Task: estimate the TASK result for O vacancy with added N near the amorphous Al2O3/amorphous In3GaZn2O8 interface (distance from interface 2 into the amorphous In3GaZn2O8: 0.6 Å) (remark: one site in one model; a metastable level in HSE06; the glass itself may hold the carrier; includes a wider rearrangement of the stack; the same calculation in HSE06 missed its lab check).
Answer: Et − Ev (+2/+1), a-In3GaZn2O8 0.33 eV